Relaxed structures from a DFT study of these cases:
- solid Zr(C11H19O4)2(NMe2)2 (C11H19O4 has SMILES CC(C)(C)OC(=O)C=C([O-])OC(C)(C)C); molecular crystal, hypothetical packing copied from the Ti analogue
- gaseous Zr(C11H19O4)2(NMe2)2 (C11H19O4 has SMILES CC(C)(C)OC(=O)C=C([O-])OC(C)(C)C); hypothetical packing copied from the Ti analogue

They can include metastable forms, forms that only their symmetry keeps from distorting, and reference structures, such as a clean host or a free molecule. Many lattices were held, and may come from another functional.

The crystal (ZrC26H50N2O8), relaxed in rev-vdW-DF2 with the lattice free:
{"group": "P-1", "cell": {"a": 11.749, "b": 12.023, "c": 24.095, "alpha": 99.98, "beta": 97.95, "gamma": 94.02}, "sites": [["C", "2i", 0.0168, 0.2154, 0.8887], ["C", "2i", 0.0177, 0.651, 0.6252], ["C", "2i", 0.0254, 0.2303, 0.2608], ["C", "2i", 0.0481, 0.9366, 0.1902], ["C", "2i", 0.0506, 0.5462, 0.5994], ["C", "2i", 0.0583, 0.7802, 0.491], ["C", "2i", 0.063, 0.1317, 0.6559], ["C", "2i", 0.0651, 0.4333, 0.1352], ["C", "2i", 0.118, 0.2621, 0.3135], ["C", "2i", 0.1207, 0.2753, 0.0643], ["C", "2i", 0.1376, 0.9616, 0.9807], ["C", "2i", 0.1436, 0.1617, 0.343], ["C", "2i", 0.1515, 0.5395, 0.5746], ["C", "2i", 0.1533, 0.2801, 0.7401], ["C", "2i", 0.1539, 0.3967, 0.0966], ["C", "2i", 0.1556, 0.6546, 0.2918], ["C", "2i", 0.172, 0.6195, 0.0079], ["C", "2i", 0.1745, 0.1788, 0.6962], ["C", "2i", 0.1765, 0.5749, 0.0584], ["C", "2i", 0.1872, 0.9516, 0.5094], ["C", "2i", 0.1906, 0.8776, 0.8868], ["C", "2i", 0.2009, 0.7346, 0.0088], ["C", "2i", 0.2182, 0.8851, 0.9511], ["C", "2i", 0.229, 0.3142, 0.2982], ["C", "2i", 0.2393, 0.9925, 0.7113], ["C", "2i", 0.2645, 0.281, 0.5104], ["C", "2i", 0.2713, 0.0764, 0.144], ["C", "2i", 0.2725, 0.2113, 0.6648], ["C", "2i", 0.2726, 0.7037, 0.3266], ["C", "2i", 0.2751, 0.9275, 0.7522], ["C", "2i", 0.2765, 0.4087, 0.1291], ["C", "2i", 0.2809, 0.8322, 0.3461], ["C", "2i", 0.2816, 0.4098, 0.5288], ["C", "2i", 0.2823, 0.5666, 0.745], ["C", "2i", 0.2872, 0.466, 0.4769], ["C", "2i", 0.2937, 0.403, 0.92], ["C", "2i", 0.2994, 0.6453, 0.3776], ["C", "2i", 0.3089, 0.8177, 0.7372], ["C", "2i", 0.3342, 0.1979, 0.8962], ["C", "2i", 0.346, 0.9233, 0.9725], ["C", "2i", 0.3744, 0.7053, 0.2433], ["C", "2i", 0.3817, 0.653, 0.7764], ["C", "2i", 0.3856, 0.3215, 0.9097], ["C", "2i", 0.3878, 0.4469, 0.5745], ["C", "2i", 0.4104, 0.6395, 0.8385], ["C", "2i", 0.4339, 0.8029, 0.5275], ["C", "2i", 0.4367, 0.0197, 0.1981], ["C", "2i", 0.4666, 0.6675, 0.2164], ["C", "2i", 0.4834, 0.3448, 0.9605], ["C", "2i", 0.4863, 0.6967, 0.1642], ["C", "2i", 0.4891, 0.6468, 0.7471], ["C", "2i", 0.4892, 0.1392, 0.3736], ["H", "2i", 0.0003, 0.6924, 0.7543], ["H", "2i", 0.0013, 0.9985, 0.1687], ["H", "2i", 0.0022, 0.5317, 0.4002], ["H", "2i", 0.0039, 0.8951, 0.32], ["H", "2i", 0.0087, 0.7178, 0.0793], ["H", "2i", 0.0114, 0.0965, 0.7831], ["H", "2i", 0.0185, 0.1712, 0.5128], ["H", "2i", 0.0221, 0.577, 0.8896], ["H", "2i", 0.0313, 0.1995, 0.6341], ["H", "2i", 0.0333, 0.7025, 0.5066], ["H", "2i", 0.0366, 0.2693, 0.0369], ["H", "2i", 0.0469, 0.9299, 0.9642], ["H", "2i", 0.0517, 0.8172, 0.7307], ["H", "2i", 0.0608, 0.1773, 0.2265], ["H", "2i", 0.0649, 0.3778, 0.1672], ["H", "2i", 0.0653, 0.1215, 0.3541], ["H", "2i", 0.0673, 0.1583, 0.9121], ["H", "2i", 0.0762, 0.0598, 0.6233], ["H", "2i", 0.0768, 0.2564, 0.8649], ["H", "2i", 0.0778, 0.7537, 0.4469], ["H", "2i", 0.0837, 0.2571, 0.7634], ["H", "2i", 0.0858, 0.5216, 0.1575], ["H", "2i", 0.09, 0.6588, 0.3205], ["H", "2i", 0.1007, 0.8417, 0.8712], ["H", "2i", 0.1147, 0.2176, 0.0948], ["H", "2i", 0.1158, 0.0076, 0.5096], ["H", "2i", 0.1243, 0.983, 0.2188], ["H", "2i", 0.1279, 0.3499, 0.7184], ["H", "2i", 0.1289, 0.7009, 0.2575], ["H", "2i", 0.146, 0.5624, 0.9672], ["H", "2i", 0.152, 0.0474, 0.9711], ["H", "2i", 0.1525, 0.9677, 0.0271], ["H", "2i", 0.1583, 0.5646, 0.2732], ["H", "2i", 0.1816, 0.0983, 0.314], ["H", "2i", 0.1835, 0.0486, 0.1208], ["H", "2i", 0.1861, 0.248, 0.0375], ["H", "2i", 0.1861, 0.2559, 0.4786], ["H", "2i", 0.2005, 0.9633, 0.8767], ["H", "2i", 0.2051, 0.5768, 0.7661], ["H", "2i", 0.2052, 0.4467, 0.4473], ["H", "2i", 0.2072, 0.1895, 0.382], ["H", "2i", 0.2076, 0.9359, 0.4652], ["H", "2i", 0.2122, 0.3855, 0.276], ["H", "2i", 0.218, 0.8527, 0.3754], ["H", "2i", 0.2281, 0.3944, 0.8818], ["H", "2i", 0.2323, 0.3098, 0.771], ["H", "2i", 0.2356, 0.6627, 0.4066], ["H", "2i", 0.2484, 0.8247, 0.8641], ["H", "2i", 0.2501, 0.2844, 0.6449], ["H", "2i", 0.2507, 0.3851, 0.9558], ["H", "2i", 0.2556, 0.2396, 0.5471], ["H", "2i", 0.26, 0.5743, 0.7001], ["H", "2i", 0.2623, 0.8764, 0.3101], ["H", "2i", 0.2639, 0.9989, 0.5373], ["H", "2i", 0.2649, 0.1492, 0.1786], ["H", "2i", 0.2666, 0.2494, 0.27], ["H", "2i", 0.2676, 0.1826, 0.8581], ["H", "2i", 0.2799, 0.9646, 0.797], ["H", "2i", 0.2825, 0.3465, 0.1579], ["H", "2i", 0.2865, 0.1412, 0.6314], ["H", "2i", 0.2929, 0.3452, 0.3367], ["H", "2i", 0.2936, 0.179, 0.9326], ["H", "2i", 0.2961, 0.5529, 0.3636], ["H", "2i", 0.3013, 0.4939, 0.1547], ["H", "2i", 0.3067, 0.5582, 0.4891], ["H", "2i", 0.3077, 0.4808, 0.7468], ["H", "2i", 0.3232, 0.1103, 0.1141], ["H", "2i", 0.333, 0.4914, 0.9308], ["H", "2i", 0.3333, 0.6466, 0.8598], ["H", "2i", 0.3385, 0.3901, 0.0992], ["H", "2i", 0.339, 0.2505, 0.4914], ["H", "2i", 0.3534, 0.2363, 0.695], ["H", "2i", 0.3546, 0.7877, 0.496], ["H", "2i", 0.3559, 0.4311, 0.4542], ["H", "2i", 0.3665, 0.9334, 0.0191], ["H", "2i", 0.3678, 0.8637, 0.3694], ["H", "2i", 0.3682, 0.0052, 0.9602], ["H", "2i", 0.3817, 0.4067, 0.6118], ["H", "2i", 0.3859, 0.6769, 0.4011], ["H", "2i", 0.3994, 0.5395, 0.5884], ["H", "2i", 0.3999, 0.8611, 0.9526], ["H", "2i", 0.4015, 0.1402, 0.8891], ["H", "2i", 0.4339, 0.0687, 0.3837], ["H", "2i", 0.4343, 0.0889, 0.2349], ["H", "2i", 0.4354, 0.2118, 0.3726], ["H", "2i", 0.4411, 0.5558, 0.8408], ["H", "2i", 0.4442, 0.2853, 0.2306], ["H", "2i", 0.445, 0.3505, 0.0001], ["H", "2i", 0.4575, 0.722, 0.041], ["H", "2i", 0.4649, 0.42, 0.5564], ["H", "2i", 0.4665, 0.5735, 0.038], ["H", "2i", 0.4695, 0.6549, 0.7022], ["H", "2i", 0.4752, 0.949, 0.2149], ["H", "2i", 0.4755, 0.4351, 0.2507], ["H", "2i", 0.4756, 0.3855, 0.7634], ["H", "2i", 0.4781, 0.7059, 0.8616], ["H", "2i", 0.4799, 0.7247, 0.5218], ["H", "2i", 0.4903, 0.8877, 0.6696], ["H", "2i", 0.491, 0.8719, 0.5172], ["H", "2i", 0.4963, 0.0529, 0.1715], ["N", "2i", 0.0827, 0.8472, 0.149], ["N", "2i", 0.1564, 0.8465, 0.5281], ["N", "2i", 0.3221, 0.9838, 0.1662], ["N", "2i", 0.4065, 0.8314, 0.5849], ["O", "2i", 0.0729, 0.7477, 0.6289], ["O", "2i", 0.0827, 0.3576, 0.3534], ["O", "2i", 0.1495, 0.4614, 0.0493], ["O", "2i", 0.1747, 0.4334, 0.5538], ["O", "2i", 0.1924, 0.7652, 0.9572], ["O", "2i", 0.2022, 0.632, 0.109], ["O", "2i", 0.2113, 0.0964, 0.7329], ["O", "2i", 0.2207, 0.6246, 0.5708], ["O", "2i", 0.2322, 0.9609, 0.657], ["O", "2i", 0.2332, 0.8105, 0.0539], ["O", "2i", 0.2985, 0.7664, 0.2237], ["O", "2i", 0.309, 0.7648, 0.6865], ["O", "2i", 0.3442, 0.7693, 0.7824], ["O", "2i", 0.3678, 0.673, 0.2937], ["O", "2i", 0.4246, 0.3511, 0.8574], ["O", "2i", 0.428, 0.7615, 0.1374], ["Zr", "2i", 0.2387, 0.8029, 0.6023], ["Zr", "2i", 0.2529, 0.8155, 0.1434]]}

A free molecule (26 C, 50 H, 2 N, 8 O and 1 Zr atoms), relaxed in rev-vdW-DF2:
87
pbc="F F F"
H -0.63 -1.913 -3.517
H 0.113 4.032 0.394
H -1.898 -3.933 1.623
H -1.907 -2.862 0.194
H -3.098 -2.616 1.504
H -2.269 -1.7 3.707
H -0.517 -1.371 3.871
H -1.111 -3.056 3.784
H 3.267 -2.391 2.321
H 1.567 -2.931 2.468
H 2.375 -2.119 3.842
H 2.784 0.305 3.724
H 2.312 1.202 2.252
H 3.713 0.093 2.214
H -3.664 1.186 -4.302
H -5.082 1.518 -3.267
H -4.708 -0.158 -3.762
H -4.621 -0.94 -1.354
H -5.092 0.71 -0.872
H -3.641 -0.046 -0.154
H -2.138 1.879 -0.932
H -3.52 2.726 -1.679
H -2.095 2.309 -2.665
H 1.822 -4.104 0.082
H 3.111 -5.194 -0.498
H 1.463 -5.34 -1.161
H 2.441 -5.138 -3.484
H 4.086 -4.925 -2.82
H 3.401 -3.7 -3.927
H 3.73 -1.829 -2.245
H 4.542 -3.037 -1.217
H 3.214 -2.05 -0.546
H 2.605 1.025 -3.848
H 1.076 1.868 -3.49
H 1.568 0.458 -2.511
H 2.392 4.026 -3.377
H 3.938 3.169 -3.641
H 3.721 4.203 -2.199
H 4.291 2.292 -0.637
H 4.603 1.294 -2.081
H 3.48 0.708 -0.821
H -2.35 4.766 4.032
H -3.82 3.831 4.431
H -3.591 4.478 2.781
H -1.116 1.214 4.177
H -2.323 1.963 5.259
H -0.861 2.873 4.797
H -3.816 2.181 1.726
H -4.187 1.58 3.363
H -2.907 0.794 2.397
O -2.387 -0.335 -2.671
O 1.375 -3.031 -2.487
O 1.755 2.925 -1.145
O -1.42 3.215 2.215
O -1.341 -0.37 -0.646
O 0.843 -2.009 -0.524
O 1.204 0.933 -0.183
O -0.625 1.116 1.839
C -1.398 -0.767 -1.855
C 0.577 -2.213 -1.766
C 1.049 2.196 -0.25
C -0.615 2.367 1.539
C -0.495 -1.657 -2.47
C 0.177 2.959 0.551
N -1.107 -1.989 1.944
N 1.799 -0.848 2.237
C -2.041 -2.885 1.286
C -1.256 -2.029 3.387
C 2.271 -2.127 2.736
C 2.688 0.234 2.619
C -4.268 0.805 -3.466
C -4.233 0.051 -1.072
C -2.742 1.964 -1.843
C 2.217 -4.625 -0.798
C 3.165 -4.399 -3.112
C 3.572 -2.568 -1.444
C 1.934 1.348 -3.036
C 3.218 3.499 -2.877
C 3.83 1.598 -1.357
C -3.077 4.036 3.647
C -1.614 2.155 4.438
C -3.374 1.756 2.641
C -3.407 0.639 -2.216
C 2.595 -3.648 -1.911
C 2.692 2.293 -2.104
C -2.373 2.741 3.248
Zr 0.16 -0.657 0.968

A free molecule (26 C, 50 H, 2 N, 8 O and 1 Zr atoms), relaxed in rev-vdW-DF2:
87
pbc="F F F"
H 0.98 0.258 3.93
H -3.756 -0.733 -1.354
H 3.682 2.831 -0.338
H 2.368 2.374 0.783
H 2.142 3.735 -0.353
H 1.888 3.201 -2.81
H 1.981 1.484 -3.308
H 3.447 2.336 -2.737
H 3.447 -2.288 -2.142
H 3.631 -0.524 -1.901
H 3.309 -1.18 -3.534
H 1.057 -2.02 -4.06
H -0.203 -2.003 -2.794
H 1.147 -3.172 -2.699
H -2.438 1.573 0.786
H -3.68 2.636 1.503
H -3.196 1.142 2.346
H -2.76 2.537 4.41
H -3.161 4.048 3.544
H -1.577 3.874 4.354
H -1.906 4.644 1.435
H -0.748 3.498 0.701
H -0.323 4.365 2.207
H 4.322 -1.029 0.634
H 5.523 -2.194 1.256
H 5.167 -0.71 2.178
H 4.71 -2.149 4.205
H 4.998 -3.643 3.268
H 3.454 -3.415 4.138
H 2.088 -3.733 2.024
H 3.628 -4.096 1.203
H 2.532 -2.857 0.529
H -1.211 -3.473 3.036
H -2.28 -2.08 2.737
H -0.628 -2.098 2.06
H -2.929 -5.091 2.109
H -3.664 -4.771 0.512
H -4.03 -3.7 1.892
H -1.395 -4.659 -0.612
H -0.678 -5.087 0.963
H -0.098 -3.643 0.084
H -4.246 2.228 -4.636
H -3.58 3.886 -4.585
H -4.482 3.239 -3.184
H -0.559 1.673 -4.126
H -1.312 2.914 -5.165
H -1.969 1.257 -5.147
H -2.543 3.655 -1.602
H -1.714 4.424 -2.98
H -0.89 3.139 -2.053
O -0.718 1.858 3.008
O 2.672 -1.296 2.905
O -2.658 -2.436 0.125
O -2.932 1.251 -2.663
O -0.063 1.234 0.916
O 1.984 -0.575 0.859
O -0.679 -1.361 -0.227
O -0.833 0.772 -1.927
C 0.062 1.126 2.179
C 1.871 -0.524 2.139
C -1.932 -1.446 -0.443
C -2.087 0.487 -1.939
C 0.974 0.284 2.844
C -2.685 -0.576 -1.256
N 2.057 1.788 -1.223
N 1.643 -1.155 -2.212
C 2.581 2.719 -0.24
C 2.354 2.219 -2.577
C 3.068 -1.291 -2.456
C 0.877 -2.128 -2.97
C -2.827 1.977 1.729
C -2.352 3.342 3.782
C -1.141 3.881 1.65
C 4.724 -1.492 1.543
C 4.238 -2.904 3.56
C 2.922 -3.29 1.458
C -1.502 -2.718 2.29
C -3.243 -4.3 1.412
C -0.983 -4.245 0.321
C -3.777 2.983 -3.988
C -1.512 2.042 -4.524
C -1.859 3.472 -2.445
C -1.767 2.77 2.493
C 3.645 -2.249 2.315
C -2.048 -3.423 1.048
C -2.47 2.45 -3.405
Zr 0.853 0.146 -0.792
